r2SCAN on r2SCAN+rVV10 geometries gives the reaction Al-O + H2O → Al-OH + H-O of one molecule with one Al-O bond in amorphous LaAlO3 (at one 1.75 Å bond picked as typical, with the attacked Al bonded to 4 O, and the leaving O to 2 Al and 2 La at angles of 85°, 121° and 126° to the bond) (remark: barely checked against measurements; a learned potential made the glass; other bonds change too; probably about 0.2 eV too low, to judge by coupled cluster on molecules; the search is unsure in glasses with a metal) a TS energy (relative to the isolated molecule and bare glass) of 1.36 eV.
RPBE gives diffusion of Zn along the (10-11)[1-210] symmetric tilt GB in hcp Ru (remark: the same calculation in r2SCAN missed its lab check) a sum of migration energy along [1-210] and any defect formation energy of 3.53 eV, a sum of migration energy along [10-1-2] and any defect formation energy of 4.14 eV, a minimum activation energy over directions, referenced to bulk diffusion of -0.88 eV and a Qgb − Qv + E_seg (minimum over directions, E_seg < 0 for segregation) of -1.35 eV.
r2SCAN on HSE06 geometries gives the P_N–F_N center in wurtzite gallium nitride (charge +1, spin 1/2, about C1 symmetry, nucleus: Ga with 4 N at 1.94 to 1.95 Å, 3.14 Å from the atom with the most spin) (remark: this charge is never the stable one) an e²qQ/h for ⁶⁹Ga of 4.93 MHz and a N↑ − N↓ in the atom's Voronoi cell of 0.008 electrons.
rev-vdW-DF2 predicts that COOH adsorbate on Rh(111) with a preadsorbed Me-amd density of 2.5 nm⁻² (1.57 nm² cell, Me-amd: N,N'-dimethylacetamidinate) has a shortest O–Rh bond length between adsorbate and surface of 2.20 angstrom, a shortest C–Rh bond length between adsorbate and surface of 1.97 angstrom, a longest oxygen-carbon bond length in the adsorbate of 1.34 angstrom and an intra-adsorbate O–H bond length of 1.00 angstrom.
DD-RSH-CAM gives the point defect B_Se in ordered Mg0.25Zn0.75Se [P-43m, cubic] (ordered phase of the alloy) a (3+/2+) defect level above the top of the valence band of 1.26 eV, a (3+/2+) defect level below the bottom of the conduction band of 2.11 eV, a (2+/0) defect level above the top of the valence band of 1.32 eV, a (2+/0) defect level below the bottom of the conduction band of 2.05 eV, a (0/1-) defect level above the top of the valence band of 1.84 eV and a (0/1-) defect level below the bottom of the conduction band of 1.53 eV.
HSE06 on r2SCAN+rVV10 geometries predicts that polar orthorhombic (Pca21) ZrO2 ((011) film at +1% biaxial strain, uniform polarization reversal with oxygen crossing the cation planes, through Pbcm) (remark: not checked against measurements) has an energy barrier for polarization reversal of 166.0 meV per formula unit.
DD-PBE0 on HSE06 geometries gives As on Ga's site next to a vacancy of Ga in zinc-blende GaAs [F-43m] (charge -2, spin 1/2, about Cs symmetry, nucleus: As with 2 Ga at 2.47 Å and 1 As at 2.50 Å, 4.36 Å from the atom with the most spin) a ⁷⁵As nuclear quadrupole coupling constant of 153 MHz and a N↑ − N↓ in the atom's Voronoi cell of 0.107 electrons.
HSE06-D3//r2SCAN+rVV10 predicts that octafluorocyclobutane adsorbed on amorphous HfO2 with 6.7 F per nm² (coverage 0.84 per nm², intact) (remark: not checked against measurements; one small patch, and a learned potential made the glass; the surface is metastable, as it has a lower form) has an adsorption energy (negative if bound) of -0.56 eV.
r2SCAN molecular dynamics gives a knocked-on nitrogen atom in disilicon dinitride oxide (sinoite-type, a > b > c, coordinated by 3 Si, 200-atom cell, T = 0 K, initial velocity along [-0.82 0.89 1], 38° from a bond vector toward a neighbor, aimed to miss the O atom 2.5 Å ahead by 1.0 Å, one run at a recoil energy of 20.6 eV) a number of surviving N vacancies of 1, a number of surviving O vacancies of 0.00, a number of surviving Si vacancies of 0.00, a number of surviving interstitials, off-site atoms and antisites of 2, a number of atoms that replaced another atom of the same element of 0.00 and a final PKA displacement of 3.2 angstrom.
r2SCAN+rVV10 gives the band of the symmetric Si-C stretch of CH3 bonded to Si (mixed with the symmetric Si-O stretch of O bonded to two Si; one mode per cell) at the reacting site before the step O-SiMe3* + WF6 → O-WF5* + SiMe3F (earlier: SiMe3(NMe2) binds at O-H and loses NMe2 as HNMe2) on OH-terminated α-cristobalite SiO2(101) with 4.9 single Si-OH groups per nm² (in-plane cell area of 1.6 nm²) (remark: less sure, as it couples to atoms that were held) a participation of the named motion in the band of 72 %.
ωB97M-V/SMD//B3LYP-D4 predicts that the first transition state in the aqueous cleavage of the Sn-O bond of Sn(OH)3-OGa(OH)2(H2O) (a cluster model of an oxide of In, Ga, Zn or Sn, such as IGZO or ITO) by oxalic acid (3 further explicit waters, etchant at 1 mol/L, a path on which the metal first binds the new group; at this point: Sn-O forms) has a Wiberg bond order (WBO) of the forming tin–oxygen bond of 0.06.
DFT (r2SCAN) predicts that a Ga atom (bonded to 4 O; 3.66 Å from the defect) at interstitial H (charge +1; as a hydroxyl; nearest metals Zn at 2.4 Å, Ga at 2.5 Å, Zn at 2.5 Å, In at 2.9 Å and In at 3.1 Å) in a-In–Ga–Zn–O with cation ratio In:Ga:Zn = 3:2:1 (remark: not checked against measurements; a learned potential made the glass; without the cell's charged background, about 0.2 eV higher per unit of positive charge; with the core hole its sign may differ) has an initial-state contribution to the Ga 1s binding energy shift from the average over Ga atoms in the defect-free film of -0.10 eV and an initial-state contribution to the Ga 1s binding energy shift, referenced to the same atom with no defect present of -0.07 eV.
DFT (r2SCAN) predicts that Lu-doped wurtzite GaN with Lu on 33.3% of cation sites ((0001) film, in-plane biaxial strain -1%, a single quasi-random Ga32Lu16N48 configuration, best (lowest) unconstrained path found for reversing P in 48 f.u.) (remark: not checked against measurements) has an energy barrier for polarization reversal of 74.3 meV per formula unit.
PBEsol on rescaled r2SCAN geometries gives B trapped at a vacancy in V [Im-3m] (vacancies in equilibrium, under 1 bar each of B2H6 and H2, if no compound forms) (remark: not checked against measurements; run without spin, though r2SCAN would give the crystal moments; beyond the dilute limit, so only a formal value) a log10 of the boron solubility (atoms per host atom) at 100 °C of 4.6, a log10 of the boron solubility (atoms per host atom) at 400 °C of 5.2 and a log10 of the boron solubility (atoms per host atom) at 800 °C of 5.6.
r2SCAN+rVV10 on rescaled r2SCAN geometries predicts that one boron atom captured by a single vacancy in tungsten [Pm-3n, cubic] (B in V_W, lowest of the inequivalent W sites, 8 W in the first shell, V_W formation included, B from α-rhombohedral B) (remark: not checked against measurements) has a solution energy without ZPE correction of 2.55 eV.
HSE06 on r2SCAN geometries gives an O atom (bonded to 3 Ga; 3.86 Å from the defect) at an O vacancy (charge +2; the missing O was bonded to 1 In and 2 Ga; nearest metals Ga at 2.4 Å, In at 2.5 Å, Ga at 2.5 Å, In at 3.1 Å and Ga at 3.6 Å) in In-Ga-O in the amorphous phase (In:Ga at. ratio 1:2) (remark: such values missed their lab check; a learned potential made the glass; includes a lasting rearrangement of the glass) a C_Q(¹⁷O) of 5.93 MHz.